- Li3Ga2 in R-3m, neutral Ga vacancy, 35-atom cell, Ga-rich: PET-MAD-S 1.6 (machine-learned potential) defect formation enthalpy ΔH_f 1.3 eV
- Zr2InC MAX phase in #194, neutral N interstitial, 32-atom cell, chemical potentials of the pure elements: DFT-PBE (remark: doubtful: it includes the strain energy of another functional's geometry) defect formation enthalpy ΔH_f -0.1 eV
- TiPdGe in #157, neutral Ge monovacancy (next to 6 Pd and 3 Ti), 27-atom cell, chemical potentials of the pure elements: PET-MAD-S 1.6 (machine-learned potential) defect formation enthalpy ΔH_f 1.3 eV
- Co3PtGeSi3 in #146, neutral Co-on-Pt antisite, 32-atom cell, chemical potentials of the pure elements: PET-OMat-S (machine-learned potential) defect formation enthalpy ΔH_f -0.5 eV
- ordered W0.5Mo0.5S2 in #160, neutral W monovacancy, 24-atom cell, chemical potentials of the pure elements: PBE+D3(BJ) defect formation enthalpy ΔH_f 6.4 eV
- Cd2Sn3O8 in #12, neutral Cd monovacancy, 26-atom cell, chemical potentials of the pure elements: MACE-MPA-0 (machine-learned potential) defect formation enthalpy ΔH_f 5.3 eV
- Li2MgMn3O8 in #166, neutral O monovacancy (next to 1 Li and 3 Mn), 28-atom cell, chemical potentials of the pure elements: DFT-r2SCAN (remark: doubtful: it includes the strain energy of another functional's geometry) defect formation enthalpy ΔH_f 4.3 eV
- LuNaSSe in I41md, neutral Na-on-Lu antisite, 32-atom cell, from the pure elements: revTPSS (remark: doubtful: it includes the strain energy of another functional's geometry) defect formation enthalpy ΔH_f 5.3 eV
- Mo3Fe3N in #227, neutral Fe monovacancy (6-fold site), 28-atom cell, chemical potentials of the pure elements: r²SCAN+rVV10 (remark: not the ground state; doubtful: it includes the strain energy of another functional's geometry) defect formation enthalpy ΔH_f 0.5 eV
- CdHg2Zn2Te5 in Cm, neutral Zn vacancy (site 1 of 2), 30-atom cell, from the pure elements: DFT-PBEsol (remark: doubtful: it includes the strain energy of another functional's geometry) defect formation enthalpy ΔH_f 1.6 eV
- NbWTe4 in P-6m2, neutral W-on-Nb antisite, 24-atom cell, from the pure elements: MACE-MPA-0 (machine-learned potential) (remark: doubtful: it includes the strain energy of another functional's geometry) defect formation enthalpy ΔH_f 1.4 eV
- WZrSb2Cl2 in #187, neutral F interstitial, 24-atom cell, chemical potentials of the pure elements: vdW-DF2 (remark: doubtful: it includes the strain energy of another functional's geometry) defect formation enthalpy ΔH_f -2.4 eV